{"compound": "the gas-phase ion-pair formation e⁻ + MgCl(SH) → Mg(SH)⁺ + Cl⁻ + e⁻", "method": "B2GP-PLYP-D3(BJ)//ωB97X-D3(BJ)", "remark": "not checked against measurements", "thermochemical threshold Eth(0 K) [eV]": 8.46}
{"compound": "the gas-phase ion-pair formation e⁻ + BiI2 → BiI⁺ + I⁻ + e⁻", "method": "r²SCAN-D4//ωB97X-D3(BJ)", "remark": "not checked against measurements", "thermochemical threshold Eth(0 K) [eV]": 6.61}
{"compound": "gas-phase dissociative electron attachment e⁻ + MoO2Cl2(NMe3) → MoO2Cl2⁻ + NMe3", "method": "B2GP-PLYP-D3(BJ)//ωB97X-D3(BJ)", "remark": "not checked against measurements", "thermochemical threshold Eth(0 K) [eV]": -1.37}
{"compound": "gas-phase dissociative electron attachment e⁻ + HfF3(NMe2) → HfF3 + NMe2⁻", "method": "B2GP-PLYP-D3(BJ)//ωB97X-D3(BJ)", "remark": "not checked against measurements", "thermochemical threshold Eth(0 K) [eV]": 3.73}
{"compound": "reaction RuH2(PF3)2(g) + e⁻ → RuH(PF3)2⁻(g) + H(g)", "method": "r²SCAN-D4//ωB97X-D3(BJ)", "remark": "not checked against measurements", "thermochemical threshold Eth(0 K) [eV]": 0.69}
{"compound": "the gas-phase ion-pair formation e⁻ + HfH(iPr)3 → Hf(iPr)3⁺ (rearranged) + H⁻ + e⁻", "method": "r²SCAN-D4//ωB97X-D3(BJ)", "remark": "not checked against measurements", "thermochemical threshold Eth(0 K) [eV]": 7.69}
{"compound": "the gas-phase dissociative electron attachment e⁻ + Ge(SH) → Ge⁻ + SH", "method": "r²SCAN-D4//ωB97X-D3(BJ)", "remark": "not checked against measurements", "thermochemical threshold Eth(0 K) [eV]": 2.00}
{"compound": "reaction POF2(g) + e⁻ → POF⁻(g) + F(g)", "method": "ωB97M-V//ωB97X-D3(BJ)", "remark": "not checked against measurements", "thermochemical threshold Eth(0 K) [eV]": 2.42}